compound, space group, system, theory, result
orthorhombic BaCdPt₂O₆, #38, -, TASK, calculated electronic band gap 1.27 eV
monoclinic LiSnBr₃, #11, sheared by +3.38% between the [100] and [010] axes, r2SCAN+D3(BJ)-ATM, static k value 19.0